Task: estimate the r2SCAN+rVV10 result for Si2Cl6 adsorbed on bare Rh(111) (coverage 1.01 per nm², intact) (remark: at best metastable, as a reacted form is lower in r2SCAN+rVV10).
Answer: shortest bond from adsorbate Cl to surface Rh 2.50 Å, maximum adsorption-induced Si–Cl bond length change 0.039 Å and largest adsorption-induced change in Si-Si bond length 0.029 Å